Q: What does r²SCAN give for monoclinic Mg6GdSr5O12 (space group P21/m, no. 11)?
A: The volume is 13.2 Å³ per atom.

Q: What does r²SCAN+rVV10 give for monoclinic Rb2SiTe3 (space group C2/m, no. 12)?
A: The volume is 40.2 Å³ per atom.